interstitial H near the interface of GeO2 on Ge(111), 2.9 Å into the Ge from interface 1, bonded to 1 Ge at charge +1, bonded to 1 Ge at charge -1, Fermi level at the VBM of Ge, against H2 molecules by HSE06 (remark: one site in one model; not checked against measurements) → formation energy (charge 0) 1.19 eV, formation energy (charge -1) 1.52 eV
lithium fluoride (LiF) (space group Fm-3m), in shear on (111) along [11-2], other stresses relaxed by RPBE (remark: not checked against measurements; in r2SCAN an instability sets in before the peak) → engineering shear strain at the peak stress 35 %
α-cristobalite SiO2(101) surface with 4.9 single silanols/nm², etch step (*NH)Si(CH3)3 + HF(g) → *NH2 + SiF(CH3)3(g) (HF breaking the last Si-N back bond), 1.63 nm² cell by r2SCAN+rVV10 (remark: the saddle covers only a later part of the step; charges from the smooth valence density) → Bader charge of the reacting N atom at the transition state -1.67 e, Bader charge of the reacting Si atom at the transition state 2.86 e, Bader charge of the reacting F atom at the transition state -0.88 e, Bader charge of the reacting H atom at the transition state 0.49 e
0.25 ML O(fcc)/Ir(111)-(2×2), C atom (in C3CoNO4; bonded to O and Co, and to Ir of the surface) of reacted Co(CO)3(NO) (split into C2CoNO3 (on Ir) and CO (on Ir and O)), coverage 0.98 per nm² by PBEsol ΔSCF on r2SCAN+rVV10 geometries (remark: its lab check passed, but had no case like this; other products may be lower) → core-level C 1s binding energy (from the Fermi level, calibrated to one measured line) 285.74 eV
hydroxylated α-Al2O3(0001) with a bridging OH density of 15.3 nm⁻², band of the Al-O stretch of O bonded to two Al and Ru (mixed with the Ru-O stretch of O bonded to two Al and Ru; one mode per cell) at the reacting site after the step O-H* + RuCp2 → O-Ru(C5H5)* + CpH, 1.4 nm² cell by PBEsol (remark: the product may have lower forms) → mean length of the stretching bonds 1.783 Å
Ge4SeS3 (space group P-1), Au on Ge's site, an ordered alloy, on the 2i site with 2 S + 1 Se neighbours at a mean 2.48 Å by DD-RSH-CAM (remark: a charge may not be stable; this method missed its lab check) → highest stable charge 1 e
silicon (Si), carbon–chlorine defect pair (C(Si)–Cl(i)), net spin 1 μB at charge 0 and 0 μB at charge -1, in a metastable form at charge -1 by HISS (remark: one charge would lose its carrier to a band; such barriers missed their lab check, and real ones can be far lower) → classical capture barrier from the configuration-coordinate curves (electron capture at charge 0) 0.10 eV, Marcus capture barrier (electron capture at charge 0) 0.10 eV
gallium nitride (GaN), cadmium–iron defect pair (Cd(Ga)–Fe(Ga)), in its lowest form at each charge by r2SCAN (remark: the spin is unsure; its two charges lie on unlike sites or axes; not checked against measurements) → transition level above valence band (+1/0) 0.07 eV, pressure coefficient of the transition level's height above the valence band (+1/0) 2 meV/GPa, pressure coefficient of the transition level's depth below the conduction band (+1/0) 34 meV/GPa
monoclinic hafnium oxide, mercury dopant on a hafnium site (Hg(Hf)), charge -1, spin 1/2, about C1 symmetry, nucleus: O with 3 Hf at 2.14 to 2.21 Å and 1 Hg at 2.21 Å, 4.36 Å from the atom with the most spin by DD-PBE0 on HSE06 geometries → isotropic ¹⁷O hyperfine coupling a -27.6 MHz, axial ¹⁷O hyperfine coupling b (A∥ = a + 2b) -15.6 MHz, quadrupole coupling eQVzz/h of ¹⁷O -3.14 MHz, net spin on the atom (in its Voronoi cell) 0.091 electrons
the aqueous oxidation of the Ge-H bond of GeH(SiH3)2-H (a cluster model of SiGe) by H2O2 with HF, 3 further explicit waters, etchant at 1 mol/L, its parts already together, one-step oxidation by ωB97M-V/SMD//B3LYP-D4 (remark: this method missed its lab check; B3LYP-D4 and ωB97M-V disagree, so the saddle may be misplaced; probably too high, as this functional overestimates saddles with a long O-O bond; ωB97M-V's barriers for Ge and SiGe are far above those from measured etch rates) → Gibbs energy barrier at 25 °C (largest rise from the reactants or any minimum reached first) 148.4 kJ/mol, log10 of the Eyring rate per bond in s⁻¹ (25 °C, 1 mol/L of preassociated etchant) -13.2
aluminum (Al) (space group Fm-3m), Rh on Al's site at the 1/2⟨110⟩ 60° dislocation, Burgers vector 1/2⟨110⟩, line along ⟨110⟩, glide plane (111), one defect per 8.5 Å of line by PBEsol → distance from Rh to its nearest atom (at the core) 2.62 Å, Löwdin charge of Rh (at the core) 0.30 e, distance of its best site from the core's centre 2.9 Å, excess Voronoi volume of its best site in the clean core -2.3 %
the reaction Ti(N(CH3)2)2Cl2* + H* → Ti(N(CH3)2)2Cl* + HCl* on Al-terminated Al3Ti(110) precovered with 17.1 H per nm², 1.4 nm² cell by RPBE//rev-vdW-DF2 (remark: the layer rearranges into a higher form than its reference, and a lower one may exist; the search may have missed a lower arrangement of the layer; only an estimate, as no saddle converged) → activation barrier from the separately adsorbed reactants 2.40 eV, energy of the transition state less that on the clean surface, both relative to the gas 1.51 eV
a-InGaZnO (In:Ga:Zn = 2:1:3), In atom (bonded to 5 O at 2.09 to 2.22 Å), defect-free, quenched sample 3 by r2SCAN with semicore states (remark: such values missed their lab check, which had only other elements; a learned potential made the glass) → quadrupole coupling C_Q of ¹¹⁵In 89 MHz
a-InGaZnO (In:Ga:Zn = 4:1:1), O atom (bonded to 2 In and 1 Ga; 3.01 Å from the defect) at an O vacancy with one H 4.0 Å away (charge -1; as H on metal; the missing O was bonded to 4 In; the metals nearest to the vacant site are In at 1.7 Å, In at 1.9 Å, In at 2.0 Å, Zn at 3.7 Å and Ga at 3.8 Å) by LAK on r2SCAN geometries (remark: such values missed their lab check; a learned potential made the glass; metals trap two of the electrons, and in HSE06 such forms are almost never as stable as charge +1) → quadrupole coupling C_Q of ¹⁷O 4.73 MHz
PZT 50/50 (Pb2ZrTiO6) (space group R3m), rhenium dopant on a zirconium site (Re(Zr)) by r2SCAN → Bader charge of the Re atom (defect charge -3) 1.72 e
polar orthorhombic HfO2 (space group 29) with cation-site Y at 6.25% and compensating O vacancies on 1.56% of the O sublattice, (001) film at 0% biaxial strain, one quasi-random Hf30Y2O63 cell, uniform polarization reversal with oxygen crossing the cation planes, through Pbcm by r2SCAN+rVV10 (remark: not checked against measurements) → switching barrier 166.5 meV per formula unit, energy of the reversed state relative to the start, with the dopants left in place 3.1 meV per formula unit, spontaneous polarization (half the charge switched along c) 67.5 μC/cm²
gallium antimonide (GaSb), lead dopant on a gallium site (Pb(Ga)), in the growth that favours it most, with chemical potentials relative to the elements of -0.07 eV for Pb and -0.42 eV for Ga by r2SCAN+rVV10 with HSE06 band edges (remark: an unsure finite-size correction; not checked against measurements) → formation energy with Fermi level at valence band top (charge +1) 0.47 eV, formation energy with Fermi level at valence band top (charge 0) 1.28 eV, formation energy with Fermi level at valence band top (charge -1) 2.24 eV, formation energy with Fermi level in mid gap 0.91 eV
tantalum nitride (TaN) (space group P-62m), migration of the silicon interstitial by r2SCAN (remark: not checked against measurements; may not be converged with the cell's size; a lower path may be missing) → solution energy at the highest saddle (against bulk Si) 10.07 eV
reaction Ti(N(CH3)2)3(Cp)* → Ti(N(CH3)2)3* + (Cp)* on Si-terminated C49-TiSi2(021) (axes a < c < b) by harmonic transition-state theory on RPBE//rev-vdW-DF2 (remark: only an estimate, as no saddle converged; the reactant is unbound in this method, so this means little) → log10 of the forward rate constant in s⁻¹ (200 °C) 0.3, log10 of the forward rate constant in s⁻¹ (300 °C) 2.6, log10 of the forward rate constant in s⁻¹ (400 °C) 4.1
2-atom zinc nucleus on the clean ZrN(100) surface, lowest heaped or upright form by r2SCAN+rVV10 (remark: the program warned about an electronic state; the heaped form may be barely stable, or a saddle) → shortest Zn-Zn distance within the cluster 2.66 Å, shortest distance to a surface Zr atom 2.87 Å, net Bader charge on the cluster -0.19 e, net Hirshfeld spin moment on the cluster 0.0 μB, adhesion energy against the free cluster frozen in this shape (positive if bound) 0.73 eV
monoclinic ZrO2 (space group P21/c), C on O's site next to Ca on Zr's site, charge -2, on the O site with 3 Zr at 2.05 to 2.16 Å, atom: Ca with 6 O at 2.20 to 2.38 Å, part of the defect by r2SCAN → Bader charge of Ca (ground state) 1.55 e
amorphous Ga-Zn-O with Ga:Zn = 2:1, Ga atom (bonded to 5 O at 1.84 to 2.25 Å), defect-free, quenched sample 4 by LAK on r2SCAN geometries (remark: such values missed their lab check; a learned potential made the glass) → quadrupole coupling C_Q of ⁷¹Ga -9.6 MHz
gaseous Ge(Me-amd)2, name: bis(N,N'-dimethylacetamidinato)germanium by G0W0@ωB97X-D3(BJ)//ωB97X-D3(BJ) → binding energy of occupied level 7 (counted from the highest, with levels of like energy grouped) 13.3 eV, binding energy of occupied level 8 (counted from the highest, with levels of like energy grouped) 13.4 eV, binding energy of occupied level 9 (counted from the highest, with levels of like energy grouped) 13.9 eV, binding energy of occupied level 10 (counted from the highest, with levels of like energy grouped) 14.1 eV, binding energy of occupied level 11 (counted from the highest, with levels of like energy grouped) 14.5 eV, binding energy of occupied level 12 (counted from the highest, with levels of like energy grouped) 15.4 eV
crystalline germanium (Fd-3m) doped to 1.4×10²¹ cm⁻³ with substitutional cadmium (3.12 atomic percent), periodic array of neutral dopants, at the undoped r2SCAN lattice, no spin-orbit coupling, conduction band edge taken at L by TASK on r2SCAN geometries (remark: not checked against measurements) → dopant scattering potential for holes (rms matrix element times cell volume, between states 0.78 Å⁻¹ apart and 0.40 eV from the band edge) 230 eV Å³